{"compound": "CaMg15W8O40", "space_group": "Cm", "method": "r²SCANh", "formation enthalpy [eV atom⁻¹]": -2.66}
{"compound": "hexagonal Ba4Sb2O9", "space_group": "P6_3/m", "method": "r2SCAN", "formation enthalpy [eV atom⁻¹]": -2.48}
{"compound": "calcite-type GaBO3", "method": "r2SCAN", "formation enthalpy [eV atom⁻¹]": -2.33}
{"compound": "monoclinic Zn16AsSe15", "space_group": "Cm", "method": "r²SCANh", "formation enthalpy [eV atom⁻¹]": -0.82}